{"formula": "Mo2CrMn3", "sg": "R-3m", "case": "(0001)-plane biaxial strain: +1%, cell clamped out of plane", "xc": "HSE06 hybrid DFT", "calculated bandgap [eV]": 0.0}
{"formula": "CaZn4", "sg": "I4/mmm", "xc": "PBEsol+D3", "calculated bandgap [eV]": 0.0}